DFT results

When SnPb$_4$Se$_4$Te(11$\bar{2}$0) surface (#160) (d$_{slab}$ = 6.5 Å) is calculated with WC (remark: doubtful: it includes the strain energy of another functional's geometry), the specific surface energy is 0.56 J/m². We ran PET-OMAD-S+D3(BJ) (machine-learned potential) on ordered Sc$_{0.5}$In$_{0.5}$N (#123) and found that its elastic stiffness c44 is 124.3 GPa, its ν$_{VRH}$ is 0.237, its aggregate compressional wave velocity V$_P$ is 7.420 km/s, its shear sound speed (polycrystalline) is 4.356 km/s and its Debye temperature (elastic) is 634.5 K. When ordered GaP$_{0.5}$Sb$_{0.5}$(11$\bar{2}$0) surface (#156) (d$_{slab}$ = 4.1 Å) is calculated with DFT (PBEsol), the calculated VBM–CBM gap is 1.55 eV. We ran MS2 on NiCoRuVSi$_8$ (#8) (remark: doubtful: it includes the strain energy of another functional's geometry) and found that its excess enthalpy over a mechanical mixture of C2/m Ru$_2$CoNiSi$_8$ and C2/m V$_2$CoNiSi$_8$ is 18.27 meV/atom. We ran optB88-vdW on a sheet of molysite (FeCl3) (R-3) (1 layer) (remark: not the ground state) and found that its calculated VBM–CBM gap is 0.34 eV. We ran HSE06@PBE on ordered In$_{0.5}$Ga$_{0.5}$S (#187) and found that its calculated largest energy gap near the Fermi level is 1.820 eV and its calculated energy separation between the highest filled and lowest empty states is 1.820 eV. We ran DFT (PBEsol) on In$_{\mathrm{Ge}}$ in Ge$_3$N$_4$ (#220) (In doping level: 16.7%) and found that its unit-cell parameter a is 6.969 angstrom, its mean dopant-site bond length (CN = 4) is 2.039 angstrom and its change in cell volume per atom is 7.079 %. When P$_{\mathrm{S}}$ (next to 6 Cd) in ordered Mg$_{0.25}$Cd$_{0.75}$S (#11) (substituted fraction x = 1/16) is calculated with DFT (PBEsol) (remark: doubtful: the moment doesn't fit the electron count, so bands are partly filled on this k-mesh), the total magnetization of the cell is 0.778 Bohr magnetons and the largest local spin magnetic moment μ$_{spin}$ is 0.166 Bohr magnetons. When a thin (100)-oriented layer of TiSi (with a thickness of about 10 Å) is calculated with DFT (PBE), the density of states within about 0.2 eV of the Fermi energy is 0.608 states/eV per atom. We ran DFT (PBEsol) on rhombohedral NbLiO$_3$(11$\bar{2}$0) surface (#161) (d$_{slab}$ = 7.7 Å) and found that its electron affinity χ is 4.32 eV. In experiments on NbLiO3 (R3c), the electron affinity is 1.5 eV. When a neutral As interstitial in In6PAs3Sb2 (P3m1) (36-atom cell, from the pure elements) is calculated with MACE-MPA-0 (machine-learned potential), the ΔE$_f$ is 0.27 eV. When IrTiO$_4$ (#65) is calculated with DFT (PBE), the unit-cell parameter a is 6.465 angstrom, the lattice constant b is 6.512 angstrom, the lattice parameter c is 3.082 angstrom, the calculated density is 7.783 g/cm^3, the average nearest-neighbour interatomic distance is 1.986 angstrom and the shortest nearest-neighbor distance is 1.982 angstrom. When Sn$_{\mathrm{In}}$ (site 2 of 2) in ordered K$_{0.25}$Na$_{0.75}$In$_{0.5}$Al$_{0.5}$ (#115) (substituted fraction x = 1/8) is calculated with DFT (PBEsol), the unit-cell parameter a is 5.131 angstrom, the lattice parameter c is 7.325 angstrom, the mean dopant-site bond length (CN = 8) is 3.232 angstrom and the change in cell volume per atom is 0.252 %. When ordered Sn$_{0.5}$Ge$_{0.5}$O$_2$ (#65) is calculated with WC, the calculated direct band gap is 0.683 eV. We ran DFT (r2SCAN) on ReTaS$_2$Te$_2$(110) surface (#44) (d$_{slab}$ = 15.3 Å) and found that its work function Φ is 4.75 eV. When PtPdNi2SiGe3 (Pm) is calculated with DFT (PBE) (remark: doubtful: it includes the strain energy of another functional's geometry), the enthalpy of formation is -0.40 eV per atom. When a thin (11$\bar{2}$0)-oriented layer of InHg (ca. 7 Å thick, outermost mercury exchanged for lead) is calculated with DFT (PBEsol) (remark: doubtful), the density of states within about 0.2 eV of the Fermi energy is 0.426 states/eV per atom. We ran DFT (PBEsol) on ZnCa$_2$N$_2$ (#139) and found that its unit-cell parameter a is 3.550 angstrom, its lattice parameter c is 12.46 angstrom, its calculated density is 3.670 g/cm^3, its average nearest-neighbour interatomic distance is 2.044 angstrom and its mean separation ⟨d⟩ between calcium and its 5 closest neighbors is 2.490 angstrom. Measurements on ZnCa2N2 (I4/mmm) find a = 3.583, c = 12.658 Å. We ran DFT (r2SCAN) on Cu$_2$Pt(010) surface (#71) (d$_{slab}$ = 9.2 Å) and found that its calculated VBM–CBM gap is 0.00 eV. When NiPtSi$_2$(110) surface (#99) (d$_{slab}$ = 4.6 Å) is calculated with DFT (PBEsol), the specific surface energy is 0.97 J/m². We ran DFT-LDA on In2GaSb3 (Pm) (remark: doubtful: it includes the strain energy of another functional's geometry) and found that its enthalpy of formation is -0.06 eV per atom. When ZnMn (#221) is calculated with DFT (PBEsol), the density of states within about 0.4 eV of the Fermi energy is 0.612 states/eV per atom, the spin polarization near E$_F$ is -40.65 % and the largest local spin magnetic moment μ$_{spin}$ is 2.765 Bohr magnetons. Experimentally, Mn0.50Zn0.50 (alloy, β1, CsCl type, Pm-3m) has an ordered moment of 3.4 μB (for Mn, canted, total Mn moment, neutron diffraction). When ordered Hg$_{0.5}$Zn$_{0.5}$Se (#156) is calculated with DFT (PBEsol), the average volume per atom is 25.5 A^3/atom. When ordered Ga$_{0.25}$Al$_{0.75}$As$_{0.75}$Sb$_{0.25}$(010) surface (#8) (d$_{slab}$ = 4.1 Å) is calculated with DFT-LDA, the average nearest-neighbour interatomic distance is 2.412 angstrom, the slab thickness d between the centres of the outermost atoms is 3.041 angstrom and the shortest nearest-neighbor distance is 2.383 angstrom.